With PET-OMat-S (machine-learned potential), we obtain for TaRuRhCo (Pmmm) a lowest optical phonon at the zone centre (negative if imaginary) of 127.9 cm⁻¹.
With PET-OMat-S (machine-learned potential), we obtain for hexagonal Co2Pt2SiGe (P-6m2, no. 187) a lowest optical phonon at the zone centre (negative if imaginary) of 41.40 cm⁻¹.